DFT results

HSE06 hybrid DFT run on BaSr4O5 in C2/m, (31-2) slab, BaSr4O5 termination above BaSr4O5, from the bulk band edges finished: EA = 0.06 eV
HSE06 hybrid DFT run on BaGeF6 in R-3, (11-20) slab, F termination above F and F, from the bulk band edges finished: IP = 10.88 eV
r2SCAN meta-GGA run on LaP2 in Cc finished: calculated bandgap = 0.73 eV
r2SCAN meta-GGA run on SrZr4(AsO4)6 in R-3, (01-12) slab, As termination above O, from the bulk band edges finished: EA = 2.46 eV
r2SCAN meta-GGA run on Ca3AlN3 in P21/c, (100) surface, ending in Ca over Ca and N finished: position of filled surface states above the valence band edge = 0.12 eV, surface LUMO depth below the bulk conduction band minimum = 2.04 eV, mean of the two principal surface stresses (tension positive) = 0.6 N/m
HSE06 hybrid DFT run on BaHfSi3O9 in P-6c2, Al_{Hf} defect (remark: further charges may be stable) finished: (0/1-) level relative to the valence band maximum = 0.91 eV, (0/1-) level's depth below the conduction band minimum = 5.56 eV
r2SCAN meta-GGA run on hexagonal BN, B_{N}-N_{B} finished: metastable (0/1-) level relative to the valence band maximum = 4.60 eV, metastable (1-/2-) level relative to the valence band maximum = 0.26 eV
r2SCAN meta-GGA run on SmCuSn in P6_3mc, (10-10) slab, CuSn termination above 2 Sm finished: vacuum work function = 4.41 eV
r2SCAN with HSE06 band edges run on YMgInS4 in Imma, Ca_{Y} defect, at the chemical potential limit most favorable to the defect (remark: further charges may be stable) finished: E_form at the VBM (q = +1) = 2.49 eV, E_form at the VBM (q = 0) = 1.50 eV, E_form at the VBM (q = -1) = 1.97 eV
r2SCAN+rVV10 with HSE06 band edges run on BaAg2SnSeS3 in P1, La_{Ba} defect (remark: further charges may be stable) finished: (1+/1-) level relative to the valence band maximum = 0.81 eV, (1+/1-) level's depth below the conduction band minimum = 0.40 eV
r2SCAN meta-GGA run on LaRh2P2 in P4/nmm, (100) slab, LaRh2P2 termination above LaRh2P2 finished: surface energy = 1.02 J/m2
r2SCAN+U run on NiAu2F8 in P21/c finished: calculated bandgap = 2.32 eV
r2SCAN+U run on Mn3(PO4)2 in P2_1/c, v_{P}^0 defect, under phosphorus-rich conditions finished: defect formation enthalpy ΔHf = 10.10 eV
r2SCAN meta-GGA run on LaY(AsO4)2 in I-4, (001) slab, 2 O termination above LaAs, from the bulk band edges finished: IP = 7.26 eV
r2SCAN+rVV10 with HSE06 band edges run on InAl2As3 in Cc, Al vacancy, site 4a at 0.0 0.25 0.5, in the growth that favours it most (remark: further charges may be stable) finished: defect formation energy E^f for a mid-gap Fermi level = 2.74 eV
r2SCAN meta-GGA run on Ti4Ge3Si in P2_1/m, v_{Ti}^0 defect, Wyckoff position 2e at (0.37, 0.25, 0.09), Ti-rich limit finished: defect formation enthalpy ΔHf = 2.44 eV